First-principles data

According to BEEF-vdW, rhombohedral magnesium mercury zinc oxide Mg₂HgZn₂O₅ (R3m) has an energy of formation of -1.68 eV per atom.
At the HSE level, rhombohedral tantalum vanadium carbide TaV₅C₃ (R3) (remark: doubtful: it includes the strain energy of another functional's geometry) shows an energy of formation of -0.63 eV per atom.
At the LDA level, LiBC (P-6m2) shows an energy of formation of -0.42 eV per atom.
At the HSE level, orthorhombic Zn₃S₂Se (Imm2) shows an energy of formation of -0.93 eV per atom.
According to PET-MAD-S 1.6 (machine-learned potential), trigonal In₂Ga₂NSb₃ (P3m1) has an energy of formation of 0.17 eV per atom.
According to r²SCAN+D3(BJ)-ATM, Na2SnCl4F2 (C2/m) has an energy of formation of -2.04 eV per atom.
At the GGA-PBEsol level, rhombohedral lithium rhodium telluride LiRhTe₂ (R3̄m) shows an energy of formation of -0.52 eV per atom.
At the PET-OMat-S (machine-learned potential) level, trigonal GeSiC (P3̄m1) shows an energy of formation of 0.48 eV per atom.